| compound | symmetry | system | method | result |
|---|---|---|---|---|
| B5N4P | I-4, #82 | ε_[001] = +0.8%, uniaxial | r2SCAN meta-GGA | lowest optical phonon at the zone centre (negative if imaginary) 512.4 cm⁻¹; mean lattice thermal conductivity at 300 K 170.6 W/(m K); lattice thermal conductivity across the c axis at 300 K 167.3 W/(m K); lattice thermal conductivity along the c axis at 300 K 177.2 W/(m K); mean lattice thermal conductivity at 300 K with a single isotope of each element 197.0 W/(m K) |
| AgAsSe | Pnma, #62 | - | r2SCAN meta-GGA | lowest optical phonon at the zone centre (negative if imaginary) 13.79 cm⁻¹ |
| CN | Pnnm, #58 | ε_[010] = +0.5%, uniaxial | MACE-MPA-0+D3(BJ) (machine-learned potential) | lowest optical phonon at the zone centre (negative if imaginary) 286.9 cm⁻¹ |
| La5YAu4Ag2 | I4mm, #107 | - | r2SCAN meta-GGA | lowest optical phonon at the zone centre (negative if imaginary) 13.53 cm⁻¹ |